Calculated properties

Crystal; Case; Theory; Remark; Mo 3d core-level shift from the average line within undefected single-layer MoS2 [eV]
a-SiO2 on monolayer MoS2; "Mo atom (bonded to 5 S at 2.35 to 2.39 Å; 2.4 Å from the defect's centre; 3.0 Å into the monolayer MoS2 from the other interface) at an S vacancy (charge -1; spin moment 1 μB; 1.5 Å into the monolayer MoS2 from the interface) in a stack"; r2SCAN ΔSCF on HSE06+D3(BJ) geometries; "atoms' shifts narrowly missed their lab check; one small model of the interface; the mean of any spin-split line; includes a wider rearrangement of the stack; atoms move off their sites"; -0.79